PBE gives a neutral vacancy on the W sublattice in scheelite strontium tungstate (24-atom cell) a net spin magnetisation per cell of 6 μ_B and a largest atomic spin magnetic moment of 1.484 μ_B. PW91 predicts that a Fe-for-Ga substitution (site 3 of 4) in Ga2AlAs3 (P3m1) (1 in 12) (remark: doubtful: the moment doesn't fit the electron count, so bands are partly filled on this k-mesh) has a net spin magnetisation per cell of 4.228 μ_B and a largest atomic spin magnetic moment of 3.411 μ_B. r2SCAN gives N substituting for O (site 4 of 4) in ZnSiO3 (Imm2) (8.33% N) a net spin magnetisation per cell of 1 μ_B and a largest atomic spin magnetic moment of 0.536 μ_B. PBE+D3(BJ) gives a neutral vacancy on the Ga sublattice (site 2 of 8) in ordered GaTe0.375Se0.375S0.25 (P3m1) (48-atom cell) (remark: doubtful) a net spin magnetisation per cell of 0.138 μ_B and a largest atomic spin magnetic moment of 0.015 μ_B. r2SCAN predicts that a neutral H interstitial defect in M'-yttrium tantalate (P2/c) (24-atom cell) has a net spin magnetisation per cell of 1 μ_B and a largest atomic spin magnetic moment of 0.215 μ_B. LDA predicts that a neutral vacancy on the Mo sublattice in SnMoS4 (P-6m2) (under +2.4% of biaxial strain in the (0001) plane, 24-atom cell) has a net spin magnetisation per cell of 0.000 μ_B and a largest atomic spin magnetic moment of 0.000 μ_B. WC predicts that a neutral Y vacancy in YScB2O6 (R-3) (40-atom cell) has a net spin magnetisation per cell of 3 μ_B and a largest atomic spin magnetic moment of 0.299 μ_B. PBE+D3(BJ) gives a Sb-for-Mo substitution in ordered W0.5Mo0.5S2 (P-6m2) (under +2.25% of biaxial strain in the (0001) plane, 11.1% Sb) (remark: doubtful) a net spin magnetisation per cell of 0.356 μ_B and a largest atomic spin magnetic moment of 0.031 μ_B. PBE gives a neutral H interstitial defect in cubic tricobalt tetroxide (28-atom cell) (remark: doubtful) a net spin magnetisation per cell of 1 μ_B and a largest atomic spin magnetic moment of 2.223 μ_B. AM05 predicts that a C-for-P substitution in Na4HgP2 (R-3m) (1 in 8) has a net spin magnetisation per cell of 1 μ_B and a largest atomic spin magnetic moment of 0.597 μ_B. PBEsol predicts that a neutral As vacancy (site 2 of 3) in Mg3As2 (P42/nmc) (40-atom cell) (remark: doubtful: the moment doesn't fit the electron count, so bands are partly filled on this k-mesh) has a net spin magnetisation per cell of 0.557 μ_B and a largest atomic spin magnetic moment of 0.018 μ_B. PBE gives P substituting for S (next to 1 Ca and 3 Cd) in CdHgCa2S4 (P3m1) (1 in 16) a net spin magnetisation per cell of 1 μ_B and a largest atomic spin magnetic moment of 0.430 μ_B. PBE predicts that an Ag-for-Pb substitution in cubic lead(II) fluoride (1 in 8) has a net spin magnetisation per cell of 1 μ_B and a largest atomic spin magnetic moment of 0.226 μ_B. PBEsol gives a neutral Li interstitial defect in ordered Hf0.75Zr0.25O2 (I-42m) (24-atom cell) (remark: doubtful) a net spin magnetisation per cell of 1 μ_B. LDA gives Te substituting for Br (site 3 of 3) in NbBr4 (C2/m) (4.17% Te) (remark: doubtful: the moment doesn't fit the electron count, so bands are partly filled on this k-mesh) a net spin magnetisation per cell of 0.880 μ_B and a largest atomic spin magnetic moment of 0.559 μ_B. PBE gives a neutral vacancy on the Br sublattice in ordered LiCl0.75Br0.25 (Cmmm) (32-atom cell) a net spin magnetisation per cell of 1 μ_B and a largest atomic spin magnetic moment of 0.015 μ_B. LDA gives a neutral Si vacancy in TiSiO4 (Cmmm) (24-atom cell) (remark: doubtful: the moment doesn't fit the electron count, so bands are partly filled on this k-mesh) a net spin magnetisation per cell of 3.637 μ_B and a largest atomic spin magnetic moment of 0.707 μ_B. PBEsol predicts that a Zn-for-Al substitution in ordered Ga0.5Al0.5N (Pmc2_1) (1 in 8) (remark: doubtful: the moment doesn't fit the electron count, so bands are partly filled on this k-mesh) has a net spin magnetisation per cell of 0.737 μ_B and a largest atomic spin magnetic moment of 0.048 μ_B. PBE+D3 predicts that a neutral vacancy on the In sublattice (site 2 of 2) in InS (indium monosulfide) (P-6m2) (under +3% of biaxial strain in the (0001) plane, 32-atom cell) (remark: doubtful: the moment doesn't fit the electron count, so bands are partly filled on this k-mesh) has a net spin magnetisation per cell of 0.591 μ_B and a largest atomic spin magnetic moment of 0.053 μ_B. PBE predicts that Ga substituting for Ti in TiO2 (Fd-3m) (1 in 8) has a net spin magnetisation per cell of 0.993 μ_B and a largest atomic spin magnetic moment of 0.111 μ_B. PBEsol predicts that a neutral vacancy on the As sublattice in Tl3AsSe2S (Cm) (28-atom cell) (remark: doubtful) has a net spin magnetisation per cell of 0.005 μ_B and a largest atomic spin magnetic moment of 0.000 μ_B. r2SCAN predicts that an I-for-S substitution (site 3 of 4) in ordered In0.25Ga0.75S (P3m1) (1 in 16) (remark: doubtful: the moment doesn't fit the electron count, so bands are partly filled on this k-mesh) has a net spin magnetisation per cell of 0.810 μ_B and a largest atomic spin magnetic moment of 0.071 μ_B. PBE predicts that a neutral Be vacancy (next to 4 Se) in CdBe4SSe4 (Imm2) (30-atom cell) (remark: doubtful: the moment doesn't fit the electron count, so bands are partly filled on this k-mesh) has a net spin magnetisation per cell of 0.552 μ_B and a largest atomic spin magnetic moment of 0.167 μ_B. HSE03 predicts that a Cl-for-S substitution (4-fold site) in In2V2O3S3 (C2) (16.7% Cl) has a net spin magnetisation per cell of 8.459 μ_B and a largest atomic spin magnetic moment of 1.577 μ_B.